Simulation summary

According to r2SCAN on r2SCAN+rVV10 geometries, a free-standing (-111) film of 5 cation layers cut from monoclinic (P21/c) Hf0.5Zr0.5O2 (Hf and Zr in alternate planes, with 1 HCl taken up on each face per 44 Å² cell) (remark: not checked against measurements; sensitive to the arrangement of H) has an absolute difference in E_vac between the top and bottom surfaces of 0.02 eV.
At the r2SCAN+rVV10 level, an antipolar Pbca HfO2 (011) slab in vacuum (8 cation layers) (indexing cell 10.0 Å × 5.2 Å × 5.0 Å, H2O uptake of 3 per 72 Å² per side) (remark: not checked against measurements; sensitive to the arrangement of H) shows an absolute difference in E_vac between the top and bottom surfaces of 0.01 eV and a ΔIP vs. bare film (bulk VBM reference, mean of both surfaces) of -0.12 eV.
According to HSE06 on r2SCAN+rVV10 geometries, an m-ZrO2 (001) slab in vacuum (P21/c, 6 cation layers) (HF coverage of 2 per 27 Å² on each side) (remark: not checked against measurements; sensitive to the arrangement of H) has an absolute difference in E_vac between the top and bottom surfaces of 0.00 eV and a ΔIP vs. bare film (bulk VBM reference, mean of both surfaces) of -0.22 eV.
At the r2SCAN+rVV10 level, a free-standing α-Ga2O3(0001) slab (corundum, R-3c) with 6 cation layers (indexing cell 5.0 Å × 5.0 Å × 13.4 Å, H2O uptake of 2 per 22 Å² per side) (remark: not checked against measurements; some molecules are loosely bound and turn easily; sensitive to the arrangement of H) shows an absolute difference in E_vac between the top and bottom surfaces of 0.00 eV and a ΔIP vs. bare film (bulk VBM reference, mean of both surfaces) of 0.18 eV.